First-principles data

We ran DFT-PBE on Sn-site In (In_Sn) (site 2 of 2) in ordered Mg0.5Zn0.5SnO3 (R3, no. 146) (1 in 8) and found that its energy of substitution is 2.1 eV.
We ran PET-OMAD-S (machine-learned potential) on Ba-site Hf (Hf_Ba) in barium nitride (Ba3N) (P6_3/mcm, no. 193) (1 in 18) and found that its energy of substitution is -0.3 eV.
We ran LAK on vanadium-site Zr (Zr_V) in tantalum vanadium carbide (TaVC) (P-3m1, no. 164) (1 in 8) (remark: doubtful: it includes the strain energy of another functional's geometry) and found that its energy of substitution is 0.3 eV.
We ran DFT (LDA) on Sb substituting for Sn in alpha-SnO (P4/nmm) (1 in 16) (remark: doubtful: it includes the strain energy of another functional's geometry) and found that its energy of substitution is 1.1 eV.
When Br substituting for Te in HgZnSeTe (P3m1) (1 in 9) is calculated with DFT-PBEsol, the energy of substitution is -0.3 eV.
We ran DFT-PBE on Cu-site Ni (Ni_Cu) in W-Mo-Cu-Al compound WMoCuAl5 (P4/mmm, no. 123) (1 in 4) and found that its energy of substitution is 0.1 eV.
When Hf-site La (La_Hf) (site 2 of 4) in ordered HfS0.5Se0.5Te (P3m1, no. 156) (1 in 12) is calculated with PBE+D3(BJ), the energy of substitution is 0.3 eV.
When O-site N (N_O) (7-fold site) in cesium rubidium tantalum oxide (Cs2RbTaO8) (I-42m, no. 121) (1 in 16) is calculated with DFT (LDA), the energy of substitution is 2.9 eV.
When Al-site Hg (Hg_Al) in scandium aluminum chloride (ScAlCl6) (R-3, no. 148) (1 in 4) is calculated with DFT-PBE, the energy of substitution is 5.0 eV.
We ran DFT-r2SCAN on W substituting for Ti in Nb2TiMoN4 (P-3m1) (1 in 4) (remark: doubtful: it includes the strain energy of another functional's geometry) and found that its energy of substitution is 2.3 eV.
When Tl-site Pb (Pb_Tl) in platinum thallium sulfide (Pt2TlS3) (P-3m1, no. 164) (1 in 6) is calculated with DFT-PBE (remark: doubtful), the energy of substitution is 0.7 eV.
When Ta-site Nb (Nb_Ta) in tantalum tungsten oxide (TaWO4) (P-6m2, no. 187) (1 in 4) is calculated with rVV10, the energy of substitution is 0.1 eV.
We ran SevenNet-0 (machine-learned potential) on Ni-site Au (Au_Ni) in C15b CaMgNi4 (1 in 16) and found that its energy of substitution is -0.5 eV.
When Ge-site Bi (Bi_Ge) (next to 1 Ge and 3 Si) in ordered Si0.5Ge0.5 (Cm, no. 8) (under -1% of biaxial strain in the (10-10) plane ({211} on the underlying cubic axes), 1 in 27) is calculated with DFT-r2SCAN (remark: doubtful: it includes the strain energy of another functional's geometry), the energy of substitution is 1.8 eV.
We ran DFT-PBE on Ga-site Ge (Ge_Ga) in GaBP2 (P3m1, no. 156) (1 in 9) (remark: doubtful: it includes the strain energy of another functional's geometry) and found that its energy of substitution is 1.3 eV.
We ran DFT-PBE on S-site P (P_S) in ordered CdS0.5Se0.5 (P3m1, no. 156) (1 in 9) and found that its energy of substitution is 2.2 eV.
We ran optB88-vdW on Cu-site Sb (Sb_Cu) in tin copper oxide (SnCuO2) (P4mm, no. 99) (1 in 8) (remark: doubtful: it includes the strain energy of another functional's geometry) and found that its energy of substitution is -1.5 eV.
We ran PBE+D3 on Si-site Ga (Ga_Si) (site 4 of 5) in ordered Ge0.5Si2.5N4 (Pm, no. 6) (1 in 10) (remark: doubtful: it includes the strain energy of another functional's geometry) and found that its energy of substitution is 3.8 eV.
We ran PET-OMat-S (machine-learned potential) on P-site Se (Se_P) in c-boron phosphide (1 in 27) and found that its energy of substitution is 1.7 eV.
We ran r2SCAN+D4 on Se-site P (P_Se) in ordered In0.25Ga0.75Se0.25S0.75 (P3m1, no. 156) (1 in 4) and found that its energy of substitution is 1.7 eV.
When Sn-site In (In_Sn) in zirconium tin sulfide (ZrSnS4) (P3m1, no. 156) (1 in 4) is calculated with SevenNet-0+D3(BJ) (machine-learned potential), the energy of substitution is 0.2 eV.
We ran SevenNet-l3i5 (machine-learned potential) on Hg substituting for Al in B2 RuAl (Pm-3m) (1 in 16) and found that its energy of substitution is 3.2 eV.
We ran DFT-PBE on Al-site Sn (Sn_Al) (site 3 of 4) in ordered In0.2Al0.8Sb (Cm, no. 8) (1 in 12) (remark: doubtful: it includes the strain energy of another functional's geometry) and found that its energy of substitution is 0.9 eV.
We ran DFT-r2SCAN on Al-site Cd (Cd_Al) (site 3 of 3) in zirconium trialuminide (C2/m, no. 12) (1 in 24) (remark: doubtful: it includes the strain energy of another functional's geometry) and found that its energy of substitution is 0.9 eV.
We ran MACE-MPA-0 (machine-learned potential) on Al-site Cd (Cd_Al) (12-fold site) in Ir-Cu-Al compound IrCuAl2 (Cmme, no. 67) (under +1.2% of biaxial strain in the (010) plane (on the ordered crystal's own axes), 1 in 16) and found that its energy of substitution is 2.1 eV.
We ran PET-OMat-S (machine-learned potential) on Ag-site Pb (Pb_Ag) in lanthanum silver copper silicide (La2AgCuSi2) (P-6m2, no. 187) (1 in 4) and found that its energy of substitution is 0.3 eV.
We ran PBE+D3(BJ) on Se-site Sb (Sb_Se) in rocksalt magnesium selenide (1 in 16) (remark: doubtful: it includes the strain energy of another functional's geometry) and found that its energy of substitution is 3.4 eV.
We ran RPBE on Sc-site Ti (Ti_Sc) (site 2 of 2) in scandium aluminate (R3, no. 146) (1 in 8) (remark: doubtful: it includes the strain energy of another functional's geometry) and found that its energy of substitution is 2.0 eV.
We ran PBE+D3(BJ) on Ag-site Zn (Zn_Ag) in 3R-silver indium oxide (1 in 7) (remark: doubtful: it includes the strain energy of another functional's geometry) and found that its energy of substitution is -0.7 eV.
When Tl-site Hg (Hg_Tl) in Ba-Mg-Tl compound BaMg2Tl (Fm-3m, no. 225) (1 in 8) is calculated with DFT-r2SCAN, the energy of substitution is -0.1 eV.
When W-site vanadium (site 1 of 2) in tantalum tungsten molybdenum carbide (TaW2Mo2C5) (P3m1, no. 156) (1 in 8) is calculated with PET-OMAD-S (machine-learned potential), the energy of substitution is 0.0 eV.
When C substituting for N (next to 3 Al and 3 Sc) in ScAlN2 (C2/m) (1 in 24) is calculated with DFT-r2SCAN, the energy of substitution is 4.4 eV.